Calculated properties

double perovskite La2ZnIrO6
functional: r²SCAN shifted to the HSE06 gap
refractive index n_b at 589 nm: 1.50
refractive index at 8° from [001] at a wavelength of 589 nm: 1.72
refractive index at 589 nm nearly normal to the bc plane: 1.77

orthorhombic Tl2MoO2F4 [#40]
functional: r²SCAN shifted to the HSE06 gap
refractive index at 589 nm for light polarized along a: 2.13
refractive index n_b at 589 nm: 1.89
c-axis refractive index at 589 nm: 1.99